PZT 50/50 (Pb2ZrTiO6) (P4mm), P4mm ordering, 33% unlike pairs by GGA-PBE -> ΔE vs. I4mm order 3.774 meV per atom